DFT results

At the HSE06 ΔSCF on r2SCAN+rVV10 geometries level, a C atom (in C12H29O4Zr; bonded to H, O and 2 C; C-O 1.40 Å, C-C 1.52 Å; one of 3 alike) of reacted Zr(OiPr)4 (turned into C12H29O4Zr (with H from the slab, on O)) on (101) surface of α-cristobalite SiO2 with a single-silanol density of 4.9 nm⁻² (adsorbed at a surface density of 0.61 × 10¹⁴ per cm²) (remark: its lab check passed, but had no case like this; other products may be lower) shows a C 1s core ionization energy (relative to the vacuum level of the surface with no adsorbate, calibrated using one experimental peak) of 291.42 eV. At the r2SCAN ΔSCF on r2SCAN+rVV10 geometries level, a C atom (in C3H9Si; bonded to 3 H and Si; one of 3 alike) of reacted SiMe3Cl (split into C3H9Si (on O) and Cl (on Zr)) on bare m-ZrO2(001) surface (adsorbed at a surface density of 0.93 × 10¹⁴ per cm²) (remark: its lab check passed, but had no case like this; the surface is metastable, as it has a lower form; other products may be lower) shows a C 1s core ionization energy (relative to the vacuum level of the surface with no adsorbate, calibrated using one experimental peak) of 289.23 eV. At the PBEsol ΔSCF on r2SCAN+rVV10 geometries level, a C atom (in C12H33HfN4; bonded to 3 H and N; C-N 1.46 Å; one of 3 alike) of reacted Hf(NEtMe)4 (turned into C12H33HfN4 (with H from the slab, on Hf and O)) on hydroxyl-covered m-HfO2(-111) with terminal OH at 2.3/nm², bridging OH at 2.3/nm² and H2O at 2.3/nm² (adsorbed at a surface density of 0.76 × 10¹⁴ per cm²) (remark: its lab check passed, but had no case like this; other products may be lower) shows a C 1s core ionization energy (relative to the vacuum level of the surface with no adsorbate, calibrated using one experimental peak) of 290.15 eV.